Simulation summary

When Sr3Al2MoO9 in P-3m1 is calculated with r²SCAN+rVV10, the calculated max. energy gap near E_F is 1.678 eV and the calculated energy separation between the highest filled and lowest empty states is 1.678 eV.
We ran HSE06 on AlGa3Sc2N6 in Cmmm and found that its volume per atom is 10 Å3/atom.
We ran HSE06 on the Ga2Mn2Ge(10-10) surface in P-3m1 (3.5 Å slab) (remark: doubtful: it includes the strain energy of another functional's geometry) and found that its surface energy γ is 0.9 J m⁻².
When the (101) surface of Ba3Ti2O6 in I4/mmm (3.9 Å film) is calculated with HSEsol, the calculated bandgap is 0.0 eV.